Formula; Symmetry; Case; Method; Specific surface energy [J/m2]; expt.
Li8Bi2PdO10; C2/m; (20-5) surface, ending in Li8Bi2PdO10 over Li8Bi2PdO10; DFT (r2SCAN); 1.13; -
ZrBe5(10-11) slab; P6/mmm; half a plane of Be termination above Be and ZrBe2; DFT (r2SCAN); 2.86; -
bcc V(110) slab; -; V termination above V; DFT (r2SCAN); 2.65; V (bcc, Im-3m): mean surface energy = 2.5 J/m²
LaTiSbO6(10-10) slab; P-31c; half a plane of La2O4 termination above TiSb; DFT (r2SCAN); 1.31; -
hexagonal PuH3(10-10) slab; P6_3/mmc; half a plane of H termination above PuH2; DFT (r2SCAN); 0.90; -
C40 NbGe2(0001) slab; -; NbGe2 termination above NbGe2; DFT (r2SCAN); 1.87; -
nordenskiöldine (CaSn(BO3)2); -; (01-12) surface, half a plane of O termination above B, O, half a plane of O and CaSn; DFT (r2SCAN); 0.94; -
Cu2(PO4)F(10-1) slab; C2/c; O termination above O and Cu; DFT (r2SCAN); 0.64; -